We ran r2SCAN meta-GGA on ZrTa3Ga2 (space group #42) and found that its states at Fermi level with spin-orbit coupling is 0.52 per eV per atom.

We ran r2SCAN meta-GGA on HfNiP2 (space group #129) and found that its states at Fermi level with spin-orbit coupling is 0.30 per eV per atom and its cohesive energy with spin-orbit coupling is 5.27 eV/atom.

When RhSnS4 (space group #12) is calculated with r²SCAN+rVV10, the states at Fermi level with spin-orbit coupling is 0.65 per eV per atom.

We ran r2SCAN meta-GGA on TaFe4Rh (space group #216) and found that its states at Fermi level with spin-orbit coupling is 1.07 per eV per atom and its cohesive energy with spin-orbit coupling is 5.31 eV/atom.

We ran r2SCAN meta-GGA on Hf6FeCo5 (space group #71) and found that its states at Fermi level with spin-orbit coupling is 0.38 per eV per atom and its cohesive energy with spin-orbit coupling is 5.71 eV/atom.

When CaPdAu11 (space group #12) is calculated with r2SCAN meta-GGA, the states at Fermi level with spin-orbit coupling is 0.28 per eV per atom.

When TiPt2Al2 (space group Pmmn) is calculated with r2SCAN meta-GGA, the states at Fermi level with spin-orbit coupling is 0.51 per eV per atom and the cohesive energy with spin-orbit coupling is 5.40 eV/atom.

When HgIn (space group R-3m) is calculated with r2SCAN meta-GGA, the states at Fermi level with spin-orbit coupling is 0.43 per eV per atom.

We ran r2SCAN meta-GGA on LaIrAl (space group Pbcm) and found that its states at Fermi level with spin-orbit coupling is 0.45 per eV per atom and its cohesive energy with spin-orbit coupling is 5.48 eV/atom.

When Ce2Ir2Pb (space group P4/mbm) is calculated with r2SCAN meta-GGA, the states at Fermi level with spin-orbit coupling is 0.88 per eV per atom.

We ran r2SCAN meta-GGA on Hf2IrGa (space group #11) and found that its states at Fermi level with spin-orbit coupling is 0.35 per eV per atom.

We ran r2SCAN meta-GGA on HfMnCu4 (space group #216) and found that its states at Fermi level with spin-orbit coupling is 0.62 per eV per atom and its cohesive energy with spin-orbit coupling is 4.27 eV/atom.

When AgCu2GaTe4 (space group #121) is calculated with r²SCAN+rVV10, the states at Fermi level with spin-orbit coupling is 0.53 per eV per atom.

When ordered Hf0.7Zr0.3 (space group #71) is calculated with r2SCAN meta-GGA, the states at Fermi level with spin-orbit coupling is 1.06 per eV per atom and the cohesive energy with spin-orbit coupling is 5.84 eV/atom.

We ran r2SCAN meta-GGA on Ni5Pt2Zn2 (space group P-1) and found that its states at Fermi level with spin-orbit coupling is 0.80 per eV per atom and its cohesive energy with spin-orbit coupling is 4.19 eV/atom.

We ran r2SCAN meta-GGA on CaMgAu6 (space group Pmm2) and found that its states at Fermi level with spin-orbit coupling is 0.30 per eV per atom.

When PuPtIn (space group #189) is calculated with r2SCAN meta-GGA, the states at Fermi level with spin-orbit coupling is 1.00 per eV per atom.

When Sr2CuAu4Sn3 (space group #115) is calculated with r2SCAN meta-GGA, the states at Fermi level with spin-orbit coupling is 0.32 per eV per atom.

We ran r2SCAN meta-GGA on Zr2Fe2Ir2GaAl (space group #115) and found that its states at Fermi level with spin-orbit coupling is 0.37 per eV per atom.

We ran r2SCAN meta-GGA on EuOsGeSi (space group #11) and found that its states at Fermi level with spin-orbit coupling is 0.90 per eV per atom.

When Ni2FeTe3 (space group #11) is calculated with r²SCAN+rVV10, the states at Fermi level with spin-orbit coupling is 0.56 per eV per atom.

When Zr5NiSn3 (space group #193) is calculated with r2SCAN meta-GGA, the states at Fermi level with spin-orbit coupling is 0.89 per eV per atom.

When RaIn2Po4 (space group I422) is calculated with r²SCAN+rVV10, the states at Fermi level with spin-orbit coupling is 0.003 per eV per atom.

We ran r2SCAN meta-GGA on TiNb14Ir (space group #65) and found that its states at Fermi level with spin-orbit coupling is 1.16 per eV per atom and its cohesive energy with spin-orbit coupling is 6.36 eV/atom.